First-principles data

compound & space group & system & method & remark & result \\
\hline
isolated system of one neutral sodium atom and one neutral indium atom & - & pair energy minus the sum of the isolated-atom energies, lowest state found & scalar-relativistic LDA & not checked against measurements & interaction potential at an internuclear distance of 1.1 Å 59.85 eV; interaction potential at an internuclear distance of 1.2 Å 38.47 eV; interaction potential at an internuclear distance of 1.3 Å 25.22 eV; interaction potential at an internuclear distance of 1.4 Å 16.89 eV; interaction potential at an internuclear distance of 1.5 Å 11.54 eV; interaction potential at an internuclear distance of 1.6 Å 8.007 eV \\
α-cristobalite SiO$_{2}$(101) surface with 4.9 single silanols/nm² & - & etch step (*CH2)(*O)2SiF + H2O(g) → (*CH2)(*O)SiF(OH) + *OH (H2O breaking the Si-O back bond; CH2 in place of one of the site's O neighbours), 1.63 nm² supercell & transition-state theory on rev-vdW-DF2//r2SCAN+rVV10 & r2SCAN+rVV10 missed its lab check on barriers; a higher saddle may lie on the way & base-10 logarithm of the reaction rate in s⁻¹ per unoccupied site, starting from the gaseous reactant at 1 Torr and 25 °C -15.9; base-10 logarithm of the reaction rate in s⁻¹ per unoccupied site, starting from the gaseous reactant at 1 Torr and 250 °C -8.5; base-10 logarithm of the reaction rate in s⁻¹ per unoccupied site, starting from the gaseous reactant at 1 Torr and 600 °C -4.4; log₁₀ of the surface reaction rate constant k (s⁻¹) from the adsorbed state at 25 °C -15.0; log₁₀ of the surface reaction rate constant k (s⁻¹) from the adsorbed state at 250 °C -3.7; log₁₀ of the surface reaction rate constant k (s⁻¹) from the adsorbed state at 600 °C 2.3 \\
AlMe2Cl adsorbed on hydroxylated wurtzite ZnO(10-10), with 3.0 terminal OH, 3.0 bridging OH and 3.0 H2O per nm² & - & adsorbed as the whole molecule, 0.75 per square nanometre & r2SCAN+rVV10 & a bond of the surface opens & shortest Al-O bond length between adsorbate and surface 1.82 angstrom; length of the shortest O-H···Cl H-bond, measured from the surface H atom to the acceptor 2.54 angstrom; largest change in Al-Cl bond length on adsorption 0.134 angstrom; largest change in Al-C bond length on adsorption 0.035 angstrom \\
alpha-aluminum oxide & #167 & Ga$_\text{Al}$ defect, charge -1, spin 1/2, about C3 symmetry, nucleus: Al with 6 O at 1.85 to 1.99 Å, 3.37 Å from the atom with the most spin, mean of 3 alike & PBEsol on HSE06 geometries & this charge is never the stable one; the isotropic part lacks core polarization & ²⁷Al isotropic hyperfine coupling constant 11.5 MHz; ²⁷Al dipolar hyperfine coupling b (A$_{∥}$ = a$_{iso}$ + 2b) 0.49 MHz \\
Cr + Cr system (two neutral atoms in free space) & - & most stable electronic state found & scalar-relativistic r2SCAN & - & energy of the next electron configuration found above the lowest at 0.2 Å separation 0.18 eV; energy of the next electron configuration found above the lowest at 0.35 Å separation 0.17 eV; energy of the next electron configuration found above the lowest at 0.4 Å separation 0.54 eV; energy of the next electron configuration found above the lowest at 0.5 Å separation 0.05 eV; energy of the next electron configuration found above the lowest at 1.2 Å separation 0.96 eV; energy of the next electron configuration found above the lowest at 1.3 Å separation 1 eV \\
product complex of the gas-phase silylation Mo((CH3)3CN)2(N(CH3)2)2 + SiH4 → Mo((CH3)3CN)2(N(CH3)2)(SiH3) + HN(CH3)2 & - & 2S+1 = 1 & ωB97M-V//ωB97X-D3(BJ) & not checked against measurements & ΔH(298 K) relative to separated reactants -11.6 kJ mol⁻¹ \\
a-InGaZnO$_{4}$ (low density, 5.24 g/cc) & - & O atom (of a hydroxyl; neighbours Zn at 2.12 Å (which has 4 O), In at 2.25 Å (5 O), In at 2.40 Å (6 O); H at 0.970 Å; 0.97 Å from the defect) at interstitial H (charge +1; as a hydroxyl; nearest metals In at 2.8 Å, Zn at 2.9 Å, In at 3.0 Å, Zn at 3.0 Å and In at 3.1 Å) & HSE06 ΔSCF on r2SCAN geometries & a learned potential made the glass; includes a lasting rearrangement of the glass; without the cell's charged background, about 0.2 eV higher per unit of positive charge & O 1s binding energy relative to the average for oxygen in the defect-free film 0.65 eV \\
zinc-blende ZnS(110), with one H2S for each top Zn, a third of them split into SH and H & - & Mo atom (in ClMoO2; bonded to 2 O and Cl, and to S of the surface) of the adsorbed product of the step S-H* + MoO2Cl2 → S-MoO2Cl* + HCl, adsorption density 0.82 nm⁻² & r2SCAN+rVV10 & the surface is metastable, as it has a lower form; the product may have lower forms & d$_{min}$(Mo–O) 1.68 angstrom; longest Mo-O bond distance 1.71 angstrom; d_Mo-Cl 2.27 angstrom; Mo–S bond length to the surface 2.25 angstrom; height along the surface normal, measured from the adsorbate-free slab's topmost heavy atom 1.5 angstrom \\
gas-phase dissociative ionization e⁻ + GeMe3I → GeMe3⁺ + I + 2 e⁻ & - & - & PBE0-D3(BJ)//ωB97X-D3(BJ) & not checked against measurements & minimum energy thermochemically required for the reaction at 0 K 9.47 eV \\
surface reaction Ru(cyclo[CCHCHCHCH])_ads → Ru_ads + cyclo[CCHCHCHCH]_ads on Ru(0001) & - & - & optB88-vdW//rev-vdW-DF2 & the same calculation in rev-vdW-DF2 missed its lab check & forward barrier E$_{a}$,fwd, referenced to the adsorbed reactant 0.77 eV \\
the gas-phase dissociative electron attachment e⁻ + Ir(CO)3 → Ir(CO)2⁻ + CO & - & - & ωB97M-V//ωB97X-D3(BJ) & not checked against measurements; unsure, as CCSD(T) disagrees & minimum energy thermochemically required for the reaction at 0 K -0.42 eV \\
Ir & Fm-3m & slip by 1/6[11-2] on (111), beside an intrinsic fault, as in twinning & RPBE on r2SCAN geometries & not checked against measurements & unstable stacking fault energy γ$_{usf}$ relative to the perfect crystal, relaxed only along the fault normal 859 mJ/m²; total fault energy after complete slip with respect to the perfect lattice (normal relaxation only) 336 mJ/m² \\
clean (001) face of TiSi$_{2}$ in the C54 structure & - & O atom (bonded to Ru, and to Ti of the surface; one of 2 alike) of intact adsorbed RuO4, adsorption density 0.64 nm⁻² & PBEsol ΔSCF on r2SCAN+rVV10 geometries & its lab check passed, but had no case like this; the thin slab distorts; the surface is metastable, as it has a lower form; partly dissociated, with a bond stretched by over 18%; at best metastable, as a reacted form is lower; a bond of the surface opens & O 1s binding energy (referenced to the Fermi level, calibrated to one measured line) 529.51 eV \\
the aqueous oxidation of the Si-Ge bond of SiH2(GeH3)-GeH3 (a cluster model of SiGe) by H2O2 with F⁻ & - & 3 further explicit waters, etchant at 1 mol/L, its parts already together, multistep oxidation & r2SCAN-D4/SMD//B3LYP-D4 & this method missed its lab check; the change with temperature is unreliable; ωB97M-V's barriers for Ge and SiGe are far above those from measured etch rates & log10 of the pseudo-first-order Eyring rate constant per bond in s⁻¹ at 80 °C and 1 mol/L preassociated etchant 1.1 \\
the aqueous equilibrium [Sb(HO2)(OH)5]⁻ + H2O2 ⇌ [Sb(HO2)2(OH)4]⁻ + H2O & - & ligand, in any protonation state: peroxide & ωB97M-V/C-PCM//B3LYP-D4 with no outer waters & not checked against measurements, and ωB97M-V/SMD's mean absolute error on binding constants is 8.1 log units & log_10 K (25 °C) -0.8 \\
AlN(0001) surface with 3/4 of the topmost Al atoms terminated by OH and the remaining 1/4 by H$_{2}$O & - & surface O atom (bonded to H and Al; accepting an H bond from O, donating an H bond to Cl; 0.1 Å below the adsorbate-free surface's top heavy atom) beside reacted HfCl4 (split into Cl3Hf (on O) and Cl (with no bond to the surface)), adsorption density 1.00 nm⁻² & r2SCAN on r2SCAN+rVV10 geometries & the slab has an unscreened polarization field; the surface is metastable, as it has a lower form; other products may be lower & Bader atomic charge q(O) in the electronic ground state -1.48 e; final-state partial charge on O from Bader analysis, including the charge of the core hole -0.87 e \\
Ru/Os(0001) (single adatom) & - & - & r2SCAN+rVV10 & functionals disagree on its spin & shortest distance to an Os atom at the most stable adsorption site 2.42 angstrom; h$_{ad}$ at the global-minimum site (zero at the clean surface's outermost atom) 1.78 angstrom; Bader charge at the lowest-energy site 0.01 e; adatom local spin magnetic moment, magnitude, by Hirshfeld analysis at the energetically most favourable site 1.13 μB; ΔE(hcp − fcc) -0.420 eV \\
pair of bare Mo(110) and, as its reference, amorphous TiO$_{2}$ with 4.1 OH/nm² & - & initial uptake of MoO2Cl2 after the inhibitor butanal (100 Pa; a full layer wherever it stays), 10 Pa precursor partial pressure & transition-state theory on rev-vdW-DF2//r2SCAN+rVV10 (no better than guessing on published processes) & this method missed its lab check on sticking probabilities; first steps on ideal surfaces, not a film's selectivity; one patch of a glass that a learned potential made; the limits are for a further step that takes 1 s or no time; this approach missed its lab check on selectivity; uptake on Mo(110) is rough; uptake on TiO2 is rough & lower estimate of log10 of the relative uptake rate, Mo(110) vs. TiO$_{2}$, at T = 550 °C -10.9; upper estimate of log10 of the uptake rate on Mo(110) relative to TiO$_{2}$ at 550 °C -9.2 \\
adsorbed OH on Al-terminated RuAl(100) & - & - & optB88-vdW//rev-vdW-DF2 & the same calculation in rev-vdW-DF2 missed its lab check & formation energy ΔE$_{f}$ with respect to gaseous H$_{2}$O and H$_{2}$ -1.47 eV \\
amorphous Mo54Si36C10 & - & melt-quenched, atoms at rest & PBEsol + Kubo-Greenwood & the same calculation in r2SCAN missed its lab check on glasses; a learned potential made the glass & residual resistivity 178 μΩ-cm \\
bare (110)-oriented molybdenum surface & - & C atom (in C2H6N; bonded to 3 H and N; one of 2 alike) of reacted Mo(NtBu)2(NMe2)2 (split into C10H24MoN3 (on Mo) and C2H6N (on Mo)), adsorption density 0.65 nm⁻² & r2SCAN on r2SCAN+rVV10 geometries & other products may be lower & Bader atomic charge q(C) in the electronic ground state 0.36 e; final-state partial charge on C from Bader analysis, including the charge of the core hole -0.78 e; number of electrons gained by the adsorbate on core-hole formation from Bader analysis, which overestimates the charge transfer 0.57 \\
amorphous In-Ga oxide (In:Ga = 1:1) & - & O atom (bonded to 1 In and 3 Ga; 2.71 Å from the defect) at interstitial H (charge -1; as H on metal; nearest metals Ga at 1.6 Å, Ga at 2.5 Å, Ga at 2.5 Å, In at 2.9 Å and Ga at 3.2 Å) & HSE06 on r2SCAN geometries & such values missed their lab check; a learned potential made the glass; usually not the lowest form at this charge; the sign means little, as η is near 1 & C_Q(¹⁷O) -2.85 MHz \\
W in place of one Ni atom in the top plane of the Ni-terminated δ-Ni2Si(100) surface & - & axes b < a < c & rev-vdW-DF2 & this method missed its lab check on pure metals; the clean slab may be magnetic; run without spin, though it may be magnetic & E$_{f}$(W_Ni) vs. solid W and FM bulk Ni 2.56 eV \\
As in place of N at the 180° domain wall on (10-10) in wurtzite AlN & - & the zigzag inversion boundary IDB*, charge 0, one defect per 185 Å² of wall & HSE06 on r2SCAN+rVV10 geometries & not checked against measurements; a deeper place may be missing & E$_{bind}$ (defect–wall, positive when attractive) 0.050 eV \\